DFT results

[transition-state theory with Eckart tunneling on PW6B95-D3(BJ)//ωB97X-D3(BJ)] protolysis reaction AlF₃(g) + CH₃C(O)OH(g) → Al(CH₃C(O)O)F₂(g) + HF(g) (remark: the same calculation in ωB97M-V missed its lab check on rates; in ωB97M-V at 300 °C it's limited by collisions, so only an upper bound; overstated, as the saddle lies below the reactants; the pair may be trapped as a complex): log10(k∞/cm³ molecule⁻¹ s⁻¹) at 100 °C = -9.4, log10(k∞/cm³ molecule⁻¹ s⁻¹) at 200 °C = -9.4, log10(k∞/cm³ molecule⁻¹ s⁻¹) at 300 °C = -9.6, log10(k∞/cm³ molecule⁻¹ s⁻¹) at 400 °C = -10.1
[PBEsol ΔSCF on r2SCAN+rVV10 geometries] rutile SnO₂(110) bearing terminal and bridging OH at 4.7 and 4.7 nm⁻² respectively, C atom (in CHO2; bonded to H and 2 O) of the adsorbed product of the step OH* + HCOOH → O2CH* + H2O, coverage 0.78 per nm² (remark: its lab check passed, but had no case like this; the product may have lower forms; less sure, as electrons probably drifted into a level that the hole pulls down): C 1s core ionization energy (relative to the vacuum level of the surface with no adsorbate, calibrated using one experimental peak) = 293.69 eV